Calculated properties

We ran HSE on a neutral Hf vacancy in Hf2Ti2Al3 (Cmmm) (28-atom cell) and found that its density of states within about 0.4 eV of the Fermi energy is 0.506 states/eV per atom.

We ran GGA-PBEsol on a S-on-N substitution (next to 4 Al, 1 Mo and 1 Zr) in tetragonal ZrAlMoN$_{3}$ (#107) (x_S = 16.7%) and found that its density of states within about 0.4 eV of the Fermi energy is 0.371 states/eV per atom.

When neutral interstitial C in tetragonal Ta$_{2}$MoAlN$_{2}$ (#129) (calculated in a cell of 48 atoms) is calculated with r2SCAN+D3(BJ)-ATM+SOC, the density of states within about 0.4 eV of the Fermi energy is 0.315 states/eV per atom.

When monoclinic InGa$_{5}$N$_{4}$As$_{2}$ (#8) is calculated with HSE, the density of states within about 0.4 eV of the Fermi energy is 0.034 states/eV per atom.